| crystal | system | functional | remark | ground-state QTAIM charge of Pd [e] | q_Bader(Pd) with the core hole (hole charge included) [e] | spread of the Pd 3d5/2 initial-state shifts across like atoms (highest minus lowest) [eV] |
|---|---|---|---|---|---|---|
| bare Pd(111) | surface Pd atom (bonded to 9 Pd, and to N and Ti of the adsorbate; 0.2 Å above the adsorbate-free surface's top heavy atom; one of 2 alike) beside the adsorbed product of the step Ti(NMe2)4 → Ti(NMe2)3* + NMe2*, coverage 0.95 per nm² | r²SCAN on r²SCAN+rVV10 geometries | the product may have lower forms | 0.00 | 0.18 | 0.11 |